At the HSE level, hexagonal CaGa2N2 (P63/mmc) (carriers: electrons) shows a least vertical distance from the electrons' band to the next, near its edge, in HSE06, up to 5 eV of 1.13 eV.

According to r²SCAN, orthorhombic EuTa2WS6 (Amm2) (remark: the magnetic order is undecided) has a magnetic moment of 0.70 μB per atom.

According to r²SCAN+rVV10, from the Fermi surface, hexagonal Sm3Ni6Sb5 (P-6) has a mean plasma frequency of 2.03 eV.

At the r²SCAN+U level, trigonal NiSiO4 (P-3m1) shows a formation energy of -1.87 eV per atom.

According to r²SCAN+rVV10, rhombohedral NaMo3Tc3Te6Se2 (R3) has a formation energy of -0.52 eV per atom.

At the r²SCAN's bands fitted to HSE06's (with spin-orbit coupling) level, TiO2 (R-3) (temperature: 600, bands: hse06, doping: 21) shows a band gap of the bands used, in HSE06 with spin-orbit coupling, negative for an overlap of 4.46 eV.

At the isotropic Eliashberg theory in r²SCAN level, rhombohedral ZrNbC2 (R-3m) (spin-orbit: if heavy) shows a superconducting temperature by isotropic Eliashberg theory of 6.6 K.

At the r²SCAN+rVV10 level, monoclinic In4O5(NO3)2 (C2/c) shows a bulk modulus of 35 GPa.

According to r²SCAN, rhombohedral HfTaMn3Co5Sb5 (R3m) (remark: the magnetic order is undecided) has a largest atomic moment of 3.81 μB, a magnetisation of 0.45 T, a size of the spin polarisation at Fermi level of 87 % and a lead of parallel spins over the best other order of -0.1 meV per magnetic atom.

At the r²SCAN level, orthorhombic TmCoC2 (Amm2) shows a volume of 11.4 Å³ per atom.

At the r²SCAN level, orthorhombic ordered Hf2Ta0.5Nb0.5Al (Amm2) shows a density of 11.22 g/cm³, an energy above competing phases of 47 meV/atom, a cohesive energy of 6.10 eV/atom and a states at Fermi level of 0.63 per eV per atom.

According to HSE, CuZn2InS4 (I-4) (carriers: holes) has a hole mass in HSE06, in the lightest direction of 1.04 mₑ, a hole mass in HSE06, in the heaviest direction of 1.04 mₑ, a density-of-states mass of the holes in HSE06 of 1.98 mₑ, an assured density-of-states mass of the holes in HSE06 of 1.98 mₑ, a complexity factor of the holes in HSE06 of 2.6 and an assured complexity factor of the holes in HSE06 of 2.6.

At the r²SCAN level, orthorhombic Cs2Se2S (Pmc21) shows a bulk modulus of 11 GPa.

According to r²SCAN+rVV10, Ba2CaBi2 (I-42d) has a formation energy of -1.09 eV per atom.

At the GGA-PBEsol level, rhombohedral YSc7O4 (R3m) shows a calculated band gap of 0.00 eV.

At the r²SCAN+rVV10 level, tetragonal CaSnN2 (I41/amd) shows a volume of 13.2 Å³ per atom.